{"formula": "an extra Ag atom in amorphous AlN", "case": "charge +1, mean over cells' lowest sites", "xc": "r2SCAN", "remark": "this method missed its lab check; a learned potential made the glass", "distance from Ag to its nearest atom [Å]": 2.22}